| Compound | System | Theory | Result |
|---|---|---|---|
| rock salt magnesium oxide | point defect Co<sub>Mg</sub>, charge state 0, 3 unpaired spins | DFT-r2SCAN | distance from Co to O (the 6 nearest O) 2.12 Å; stretching force constant between Co and O (the 6 nearest O) 2.2 eV/Å² |
| alpha-alumina | point defect Co<sub>Al</sub>, charge state -1, 3 unpaired electrons | DFT-r2SCAN | distance from Co to O (the 3 nearest O) 1.96 Å; stretching force constant between Co and O (the 3 nearest O) 7.8 eV/Å²; distance from Co to O (the 4th to 6th nearest O) 2.14 Å; stretching force constant between Co and O (the 4th to 6th nearest O) 2.3 eV/Å² |